{"formula": "gas-phase bond fission of TiF₄(OH₂) yielding TiF₃(OH₂) + F", "xc": "ωB97M-V//ωB97X-D3(BJ)", "remark": "not checked against measurements", "bond dissociation energy at 0 K [eV]": 5.31}